DFT results

## MnNi5Ga4 in P4/mmm
GGA-PBEsol results
remark: without LO-TO splitting
highest-frequency Γ mode without LO–TO splitting: 263 1/cm

## Cu2Nb5 in I4/mmm, No. 139
MACE-MPA-0 (machine-learned potential) results
remark: without LO-TO splitting
highest-frequency Γ mode without LO–TO splitting: 205 1/cm

## PtBiSe in Pmn21
GGA-PBEsol results
remark: without LO-TO splitting
highest-frequency Γ mode without LO–TO splitting: 191 1/cm

## Ba2Y2O5 in P4/mmm
SevenNet-0 (machine-learned potential) results
remark: without LO-TO splitting
highest-frequency Γ mode without LO–TO splitting: 645 1/cm

## BeZn4S3Se2 in R3m
GGA-PBEsol results
remark: without LO-TO splitting
highest-frequency Γ mode without LO–TO splitting: 591 1/cm

## Cu9FeTi2 in P4/mmm, No. 123
GGA-PBEsol results
remark: without LO-TO splitting
highest-frequency Γ mode without LO–TO splitting: 248 1/cm

## Co4FeGa3 in P4/mmm, No. 123
PET-OMat-S (machine-learned potential) results
remark: without LO-TO splitting
highest-frequency Γ mode without LO–TO splitting: 277 1/cm

## Sc2BiSe in R3m
PET-MAD-S 1.6 (machine-learned potential) results
remark: without LO-TO splitting
highest-frequency Γ mode without LO–TO splitting: 218 1/cm

## RuYZn4 in F-43m, No. 216
rVV10 results
remark: without LO-TO splitting
highest-frequency Γ mode without LO–TO splitting: 290 1/cm

## Ag3CoCu4 in P2/m, No. 10
GGA-PBEsol results
remark: without LO-TO splitting
highest-frequency Γ mode without LO–TO splitting: 250 1/cm

## CuPPtTe2 in Cmc21, No. 36
MACE-MPA-0 (machine-learned potential) results
remark: without LO-TO splitting
highest-frequency Γ mode without LO–TO splitting: 296 1/cm

## SrLiSb in P63/mmc
MACE-MPA-0 (machine-learned potential) results
remark: without LO-TO splitting
highest-frequency Γ mode without LO–TO splitting: 327 1/cm